DFT results

| Formula | Symmetry | Case | Functional | Result |
|---|---|---|---|---|
| Pb2GeSn | P3m1 | at 2 GPa | PBE | density of states within about 0.2 eV of the Fermi level 0.389 states/eV per atom |
| lithium copper bismuth sulfide LiCuBi$_{2}$S$_{6}$ | R3 | - | PBE | lowest optical phonon at the zone centre (negative if imaginary) 44.00 cm⁻¹ |